Computed values

- Ag5Se4 (101) surface (space group No. 87), 11.8 Å film: HSE06 density of states within about 0.2 eV of the Fermi level 0.243 states/eV per atom
- LaPd4ZnAl2 (space group No. 166), neutral Zn antisite on the Al site (Zn_{Al}), 32-atom cell: HSE06 density of states within about 0.4 eV of the Fermi level 0.370 states/eV per atom
- As5P (space group No. 39), sheet, 1 layer: rev-vdW-DF2 calculated smallest direct gap 0.436 eV
- B4P2AsSb (space group No. 160): PBEsol (remark: without LO-TO splitting) highest zone-center phonon 796 cm-1
- Nb4Mo5 (space group No. 139), Hf atom occupying a Nb lattice site (Hf_{Nb}), 1 in 12: HSE06 substitution energy 0.5 eV
- HfTiNi2Si2 (11-20) surface (space group No. 160), 7.9 Å film: GAM electron affinity 3.9 eV
- TaW2S6 (space group No. 8): OFR2 density of states within about 0.4 eV of the Fermi level 0.288 states/eV per atom
- CdAlSbTe (space group No. 160), Zn atom occupying a Cd lattice site (Zn_{Cd}), 1 in 7: GW (G0W0@PBEsol) calculated widest gap near the Fermi level 1.523 eV, calculated gap between filled and empty levels 1.523 eV